Calculations on the (100) surface of Ag4Zn5 [I4/mmm] (12.4 Å film) with OFR2 (remark: doubtful: it includes the strain energy of another functional's geometry) yield a surface energy σ of 1.09 J m-2.
Calculations on neutral copper at an interstitial site (Cu_i) in Ga2In3P4As [Cm] (30-atom host supercell, chemical potentials taken from the elemental phases) with DFT-r2SCAN (remark: doubtful) yield an energy of formation of 1.88 eV.
Calculations on MgSc4C2S [P-6m2] with DFT-HSE06 yield a mean density of states in a window of roughly ±0.2 eV centred on EF of 0.356 states/eV per atom.
With DFT-PBEsol, we obtain for a neutral As vacancy in Sc3CAs [Cmcm] (30-atom cell) a mean density of states in a window of roughly ±0.4 eV centred on EF of 0.839 states/eV per atom.